DFT results

| Formula | Space group | System | Functional | Remark | Work function φ [eV] |
|---|---|---|---|---|---|
| Mg1 Rh1 Zr1 (001) | Pnma, no. 62 | 8.2 Å slab | r2SCAN+rVV10 | - | 3.51 |
| Tm (thulium) | - | thin (001)-oriented layer, ca. 8 Å thick, outermost thulium exchanged for yttrium | GGA-PBEsol | - | 3.01 |
| Ag1 Te6 Ti3 (11-20) | R-3, no. 148 | 6.6 Å slab | HSE | - | 4.71 |
| Ni3 Pd1 Pt2 (11-20) | P3m1, no. 156 | 5.3 Å slab | HSE | - | 4.62 |
| C3 Hf1 Ta1 V1 (100) | I4mm, no. 107 | 9.4 Å slab | r²SCAN | - | 3.79 |
| Ge1 Pt1 Ru3 Si3 (110) | P4mm, no. 99 | 8.5 Å slab | HSE | - | 4.86 |
| Zn2In2S5 | R3m | sheet, 1 layer | vdW-DF-cx | doubtful | 3.81 |
| Fe2O3 (diiron trioxide) | - | thin (100)-oriented layer, ~10 Å thick | r²SCAN | doubtful | 4.96 |